Computed values

Q: What does GGA-PBEsol give for migration of the Ca interstitial in beta-silicon carbide (path: the lowest for long-range travel, charge +2) (remark: not checked against measurements)?
A: The migration barrier is 1.30 eV.

Task: estimate the LAK on r²SCAN geometries result for an O atom (bonded to 3 Ga; 3.15 Å from the defect) at an O vacancy holding two H (charge +2; as one H on metal and a hydroxyl; the missing O was bonded to 3 Ga; nearest metals Ga at 1.8 Å, Ga at 1.9 Å, Ga at 2.2 Å, Ga at 3.4 Å and Ga at 3.7 Å) in amorphous ternary oxide containing gallium and zinc in a mole ratio of 5 to 1 (remark: such values missed their lab check; a learned potential made the glass).
Answer: quadrupole coupling C_Q of ¹⁷O 5.42 MHz